Relaxed structures from a DFT study of the gas-phase protolysis Ni(CH2CHCH2)Cp + CH3CH(CH3)OH → Ni(CH3CH(CH3)O)Cp + CH3CHCH2

They can include metastable forms and fragments. Learned potentials proposed many of the starting structures.

A free molecule (8 C, 12 H, 1 Ni and 1 O atoms, triplet), relaxed in ωB97X-D3(BJ):
22
pbc="F F F"
Ni 0.647 -0.939 -0.216
C 0.698 2.403 0.539
H 0.367 3.454 0.576
H 1.707 2.337 0.973
H 0.014 1.801 1.162
C 0.702 1.871 -0.893
H 1.383 2.502 -1.498
C -0.688 1.923 -1.525
H -0.659 1.517 -2.548
H -1.394 1.315 -0.933
H -1.072 2.955 -1.569
O 1.204 0.558 -0.926
C 0.742 -2.753 0.937
H 1.674 -3.272 1.159
C -0.084 -2.965 -0.206
H 0.108 -3.672 -1.012
C -1.2 -2.083 -0.112
H -2.003 -1.987 -0.842
C -1.064 -1.329 1.089
H -1.746 -0.553 1.437
C 0.134 -1.742 1.737
H 0.529 -1.341 2.67

The products' complex (11 C, 18 H, 1 Ni and 1 O atoms, singlet), relaxed in ωB97X-D3(BJ):
31
pbc="F F F"
Ni 0.247 0.87 0.284
C -2.652 0.385 -0.313
H -3.701 0.729 -0.288
H -2.406 0.146 -1.358
C -1.765 1.474 0.221
H -1.736 2.398 -0.37
C -1.267 1.525 1.507
H -1.429 0.691 2.194
H -0.906 2.466 1.929
C 1.868 0.749 -1.109
H 2.025 -0.107 -1.764
C 1.142 1.913 -1.415
H 0.605 2.121 -2.34
C 1.141 2.725 -0.235
H 0.63 3.683 -0.128
C 2.003 2.131 0.742
H 2.218 2.526 1.734
C 2.401 0.886 0.233
H 2.996 0.135 0.752
C -0.205 -2.143 -1.267
H 0.27 -2.98 -1.806
H -1.281 -2.36 -1.171
H -0.098 -1.233 -1.879
C 0.417 -1.939 0.119
H 1.513 -1.811 -0.015
C 0.209 -3.173 0.999
H 0.676 -3.02 1.983
H 0.643 -4.076 0.537
H -0.869 -3.343 1.155
O -0.142 -0.839 0.786
H -2.549 -0.528 0.286
